According to DFT-HSE06, Sn on Ga's site with added F near the interface of amorphous SiO2 on amorphous InGaZnO4 (model 2) (2.5 Å into the amorphous InGaZnO4 from interface 1) (remark: one site in one model; includes a wider rearrangement of the stack; not checked against measurements) has a binding energy of F relative to interstitial F at 7.0 Å into the amorphous InGaZnO₄, positive for bound, E_F at the a-InGaZnO₄ midgap of 0.27 eV and a F dissociation energy to interstitial F 7.0 Å into a-InGaZnO₄, E_F at the CBM of a-InGaZnO₄ of 0.27 eV.